DFT results

According to r²SCAN, W on Si's site at the 30° Shockley partial in Si (space group Fd-3m) (Burgers vector 1/6⟨112⟩, line along ⟨110⟩, glide plane (111), core structure: glide set, with its core atoms paired along the line, one defect per 15.4 Å of line) (remark: this method missed its lab check) has a defect–dislocation binding energy for q = 0, positive for attraction of 0.48 eV and a defect–dislocation binding energy for q = -1, positive for attraction of 0.72 eV.